Q: What does r²SCAN+SOC give for V_Cd^{0} in a sheet of CdSe3Zn2 (vs. pure elements, 36 atoms/cell) (remark: doubtful: it includes the strain energy of another functional's geometry)?
A: The E_f is 2.60 eV.

Q: What does PBEsol give for a neutral Ti vacancy (next to 4 Mo and 10 Ti) in Ti4Mo (P-1) (30-atom cell, Ti-rich)?
A: The E_f is 0.58 eV.

Task: estimate the MACE-MPA-0 (machine-learned potential) result for V_Sb^{0} (5-fold site) in AgBaCuSb2 (P4/nmm) (vs. pure elements, 30 atoms/cell).
Answer: E_f 1.85 eV

Task: estimate the PBEsol result for V_Fe^{0} (6-fold site) in Fe5Gd (P6/mmm) (36-atom cell, Fe-rich growth conditions).
Answer: E_f 1.79 eV